We ran r2SCAN+rVV10 and r2SCAN on KCu$_2$NbSe$_4$ (space group #40) and found that its stiffness matrix element C$_{11}$ is 47.5 GPa, its stiffness matrix element C$_{12}$ is 14.7 GPa, its stiffness matrix element C$_{13}$ is 12.8 GPa, its stiffness matrix element C$_{22}$ is 39.7 GPa, its stiffness matrix element C$_{23}$ is 15.9 GPa and its stiffness matrix element C$_{33}$ is 79.9 GPa. When SrCaCrNbO$_6$ (space group #7) is calculated with r2SCAN+U and HSE06, the stiffness matrix element C$_{46}$ is -0.8 GPa.